First-principles data

Crystal, Symmetry, Case, Method, Result
Zr4As5, "P-3m1, no. 164", -, DFT-r2SCAN, formation energy -1.10 eV per atom
RbSc13Hf6S32, "P2/m, no. 10", -, r2SCAN+rVV10, density 3.81 g/cm³; cohesive energy 5.78 eV/atom
Y3HfN4(01-15) slab, "R-3m, no. 166", -, DFT-r2SCAN, surface energy 1.62 J/m²
TlDyO2, "R-3m, no. 166", -, DFT-HSE06, density 9.78 g/cm³; energy above competing phases 120 meV/atom
Pb2HfO4, "P42/mbc, no. 135", gap: HSE06, the Bethe-Salpeter equation (on r2SCAN's bands), binding energy of the lowest singlet exciton by the Bethe-Salpeter equation 0.309 eV; height of the first bright exciton above the lowest singlet 183 meV; separation of the lowest singlet from the first that isn't dark 183 meV; total oscillator strength of the first bright exciton 0.94 per nm³; best-polarised oscillator strength of the first bright exciton 2.8 per nm³; height of the lowest singlet exciton above the lowest triplet 104.8 meV
Pt3Sn, "P63/mmc, no. 194", -, DFT-r2SCAN, shear modulus 49 GPa; Young's modulus 137 GPa
BaLaPd4GeSi3, P21/m, -, DFT-PBEsol, shear modulus 37 GPa; Young's modulus 98 GPa
ordered Hg0.5Cd0.5P2, "Pc, no. 7", -, r2SCAN+rVV10, formation energy -0.07 eV per atom
Mg2HfS4, "Cmmm, no. 65", -, r2SCAN+rVV10, density 4.23 g/cm³; energy above competing phases 17 meV/atom; cohesive energy 4.96 eV/atom
Lu2Fe3O7, "Pnnm, no. 58", -, DFT-r2SCAN, density 7.26 g/cm³; energy above competing phases 37 meV/atom; cohesive energy 6.07 eV/atom
RbNb5O13, "Immm, no. 71", -, DFT-r2SCAN, mean surface energy of the equilibrium shape 0.51 J/m²; share of the equilibrium shape on its main form of face 49 %; flatness of the equilibrium shape 2.76; elongation of the equilibrium shape 1.12; sphericity of the equilibrium shape 0.74; formation energy of a 5 nm particle -2.773 eV per atom
Rb3MnRh2Hf4O14, "P-1, no. 2", -, DFT-r2SCAN, formation energy -2.59 eV per atom